Computed values

| compound | space group | system | functional | remark | specific surface energy [J/m^2] |
|---|---|---|---|---|---|
| ZrW4Mo5 | P4/mmm, no. 123 | (110) surface, 8.9 Å film | vdW-DF3-opt2 | doubtful: it includes the strain energy of another functional's geometry | 3.1 |